DFT results

[MS-B86bl] Cs6RbKAu4P4 [Cm, #8] (remark: doubtful: it includes the strain energy of another functional's geometry): mixing enthalpy with respect to Pm Cs3KAu2P2 and Pm Cs3RbAu2P2 = -0.165 meV atom⁻¹
[DFT (r2SCAN)] hexagonal LaBr3 [P6_3/m, #176], (0001) surface plane, t_film = 6.7 Å: surface energy γ = 0.37 J/m²
[DFT (r2SCAN)] Ti3SnO8 [P2, #3], oxygen-site arsenic (site 2 of 4), 1/16 substitution: substitution energy = 7.81 eV
[DFT (PBEsol)] Y2Sc4Ge3O2 [I4/mmm, #139], neutral germanium vacancy defect (8-fold site), 33-atom host supercell: density of states within about 0.4 eV of the Fermi energy = 0.629 states/eV per atom
[rev-vdW-DF2] Sc3Au2Cu [P4/mmm, #123], (110) surface plane, t_film = 11.7 Å: density of states within about 0.2 eV of the Fermi energy = 0.839 states/eV per atom
[DFT (PBEsol)] Ta6NbN7 [Pm, #6], tantalum-site titanium (site 2 of 3), 1/12 substitution: density of states within about 0.4 eV of the Fermi energy = 0.252 states/eV per atom
[DFT (r2SCAN)] Zr3Nb2MoN6 [P-6m2, #187], nitrogen-site oxygen (site 2 of 3), O doping level: 16.7%: density of states within about 0.4 eV of the Fermi energy = 0.369 states/eV per atom
[DFT (r2SCAN)] MgLaPt2Al2 [P-3m1, #164], (10-10) surface plane, t_film = 11.4 Å: average nearest-neighbor distance ⟨dNN⟩ = 2.636 Å, film thickness (nucleus to nucleus) = 10.10 Å, min. internuclear distance = 2.369 Å